{"formula": "intermetallic Li2Tl", "sg": "Cmcm", "xc": "DFT (PBE)", "magnetic moment [μB/atom]": 0.00}
{"formula": "Li3Mg4Al3O10", "sg": "C2/m", "xc": "r2SCAN meta-GGA", "magnetic moment [μB/atom]": 0.00}